First-principles data

We ran r2SCAN on a Ga atom (bonded to 5 O; 3.81 Å from the defect) at an O vacancy holding one H (charge +1; as H on metal; the missing O was bonded to 1 In and 2 Ga; nearest metals Ga at 1.8 Å, In at 2.0 Å, Ga at 2.7 Å, Ga at 3.0 Å and In at 3.2 Å) in amorphous indium gallium oxide with an atomic In:Ga ratio of 1:1 (remark: such values missed their lab check; a learned potential made the glass) and found that its quadrupole coupling C_Q of ⁷¹Ga is -15.4 MHz and its field-gradient asymmetry η is 0.77.
When the gas-phase reaction Si(NMe2)3(NC4H8) → Si(NMe2)3 + NC4H8 (NC4H8: pyrrolidino) is calculated with PBE0-D3(BJ), the Si-N distance to the leaving ligand in the reactant is 1.714 Å, the total Wiberg-Mayer bond order to the leaving ligand is 0.81, the relaxed force constant of the bond that breaks is 426 N/m, the Bader charge on the leaving ligand in the reactant is -0.79 e and the electronic dissociation energy to unrelaxed fragments is 421 kJ/mol.
We ran r²SCAN+rVV10 on Pca2₁ ZrO<sub>2</sub> with 6.25% Ce on the cation sites (-1% biaxially strained (001) film, disorder represented by a single Zr<sub>30</sub>Ce<sub>2</sub>O<sub>64</sub> SQS, concerted polarization flip along the tetragonal pathway) (remark: not checked against measurements) and found that its switching barrier is 34.5 meV per formula unit, its energy of the reversed state relative to the start, with the dopants left in place is 2.7 meV per formula unit and its spontaneous polarization (half the charge switched along c) is 54.1 μC/cm².
When an O atom (bonded to 2 In and 1 Ga; 2.99 Å from the defect) at interstitial H (charge -1; as a hydroxyl; nearest metals Ga at 2.3 Å, In at 2.6 Å, Zn at 3.0 Å, Ga at 3.1 Å and In at 3.1 Å) in low-density non-crystalline InGaZnO<sub>4</sub> (mass density 4.75 g/cm³) is calculated with LAK on r²SCAN geometries (remark: such values missed their lab check; a learned potential made the glass; metals trap two of the electrons, and in HSE06 such forms are almost never as stable as charge +1), the quadrupole coupling C_Q of ¹⁷O is 4.75 MHz.